Calculated properties

r2SCAN run on NbZr3C4 [R-3m] finished: CIE L* = 70, a* coordinate in CIELAB color space = 0.00, b* = 0.00, C* (CIELAB color) = 0.00
r2SCAN run on SnRh2SrAs [P4/nmm] finished: CIE L* = 77, a* coordinate in CIELAB color space = -2, b* = 9, C* (CIELAB color) = 9